Crystal	Space group	lab value	Functional	Result
Au3TlGe	P4mm	-	GGA-PBE	energy of formation -0.02 eV per atom
O3SeZn	P21/c, monoclinic	O3SeZn (phase not stated): formation enthalpy = -155.9 kcal/mol (298 K)	GGA-PBEsol	energy of formation -1.13 eV per atom
GaH4Rb	F-43m, cubic	-	r²SCAN	net moment 0.00 μB per atom
NiAs-type CoSb	-	-	r²SCAN	phonon-limited resistivity at 300 K along the best direction 8.51 μΩ cm